Computed values

InWO3 in Pm-3m, -0.75% uniaxial strain along [001]
functional: DFT (PBEsol)
lowest optical phonon frequency at Γ (imaginary shown as negative): 97.74 cm-1

PdPt$_{2}$Ti in #99
functional: DFT (PBE)
lowest optical phonon frequency at Γ (imaginary shown as negative): 65.25 cm-1

Li2InPTe in P4/mmm
functional: PET-OMat-S (machine-learned potential)
lowest optical phonon frequency at Γ (imaginary shown as negative): 45.23 cm-1

chalcopyrite BeN$_{2}$Si in #122, +0.8% [001] uniaxial strain
functional: DFT (PBEsol)
lowest optical phonon frequency at Γ (imaginary shown as negative): 431.4 cm-1
orientationally averaged electronic relative permittivity ε$_{r}$,∞: 4.620
polarization-averaged long-wavelength refractive index: 2.149
birefringence (n$_{e}$ − n$_{o}$): 0.013

PbS$_{2}$ in #137
functional: PBE+D3(BJ)
lowest optical phonon frequency at Γ (imaginary shown as negative): -29.93 cm-1

Heusler Rh2CuSn in Fm-3m, +3.6% biaxial strain in the (001) plane, other dimensions held
functional: DFT (PBE)
lowest optical phonon frequency at Γ (imaginary shown as negative): 122.5 cm-1

BiHg$_{2}$ in #227
functional: PET-OMat-S (machine-learned potential)
lowest optical phonon frequency at Γ (imaginary shown as negative): -42.57 cm-1

wurtzite BeO in #186, (10$\bar{1}$0) biaxial strain, ε = +2.4%
functional: DFT (PBEsol)
lowest optical phonon frequency at Γ (imaginary shown as negative): 314.2 cm-1

PbSSeSn in #160
functional: DFT (r2SCAN)
lowest optical phonon frequency at Γ (imaginary shown as negative): 28.04 cm-1

Al2NP in R3m, +0.75% biaxial strain in the (0001) plane
functional: revPBE
lowest optical phonon frequency at Γ (imaginary shown as negative): 151.8 cm-1

GaN, +0.5% [11$\bar{2}$0] uniaxial strain
functional: GFN1-xTB (tight binding)
lowest optical phonon frequency at Γ (imaginary shown as negative): 96.89 cm-1

O$_{3}$PbZr in #99
functional: DFT (LDA)
lowest optical phonon frequency at Γ (imaginary shown as negative): -72.04 cm-1

NbP in #109, (110) biaxial strain, ε = -3%
functional: RPBE
lowest optical phonon frequency at Γ (imaginary shown as negative): 184.8 cm-1

InN, (11$\bar{2}$0) biaxial strain, ε = -1.2%
functional: MACE-MPA-0 (machine-learned potential)
lowest optical phonon frequency at Γ (imaginary shown as negative): 89.80 cm-1

Cs$_{2}$F$_{6}$Ti in #164, +1.5% biaxial strain parallel to (0001), zero out-of-plane strain
functional: DFT (PBEsol)
lowest optical phonon frequency at Γ (imaginary shown as negative): 46.53 cm-1
orientationally averaged electronic relative permittivity ε$_{r}$,∞: 2.435
polarization-averaged long-wavelength refractive index: 1.561
birefringence (n$_{e}$ − n$_{o}$): -0.034

Zr2CaBaO6 in Pmm2
functional: MACE-MPA-0 (machine-learned potential)
lowest optical phonon frequency at Γ (imaginary shown as negative): 83.94 cm-1

Ag$_{5}$AlLa$_{2}$ in #166
functional: PET-OMat-S (machine-learned potential)
lowest optical phonon frequency at Γ (imaginary shown as negative): 13.69 cm-1

F$_{6}$HfLi$_{2}$ in #162
functional: DFT (PBEsol)
lowest optical phonon frequency at Γ (imaginary shown as negative): 157.4 cm-1
orientationally averaged electronic relative permittivity ε$_{r}$,∞: 2.319
polarization-averaged long-wavelength refractive index: 1.523
birefringence (n$_{e}$ − n$_{o}$): 0.009

CdCl$_{6}$Cs$_{2}$Hg in #225
functional: DFT (PBE)
lowest optical phonon frequency at Γ (imaginary shown as negative): -87.44 cm-1

InO$_{3}$Sc in #8
functional: DFT (PBEsol)
lowest optical phonon frequency at Γ (imaginary shown as negative): 62.43 cm-1

GeSnTe$_{2}$, nanosheet, biaxial strain ε$_{∥}$ = +2%
functional: DFT (PBEsol)
lowest optical phonon frequency at Γ (imaginary shown as negative): 45.69 cm-1

HfO2, sheet
functional: PET-OMAD-S (machine-learned potential)
lowest optical phonon frequency at Γ (imaginary shown as negative): 261.6 cm-1

C$_{2}$GaTa in #186
functional: DFT (PBE)
lowest optical phonon frequency at Γ (imaginary shown as negative): 56.12 cm-1

Ga$_{3}$NSb$_{2}$ in #44
functional: MACE-MPA-0 (machine-learned potential)
lowest optical phonon frequency at Γ (imaginary shown as negative): 50.79 cm-1